{"compound": "orthorhombic SiS2", "experiment": "formation enthalpy -250.6 kJ/mol (298 K)", "method": "rev-vdW-DF2", "formation energy from the elements [eV/atom]": -0.66}
{"compound": "rhombohedral MnSn(BO3)2", "space_group": "R-3", "method": "r2SCAN+U", "formation energy from the elements [eV/atom]": -2.38}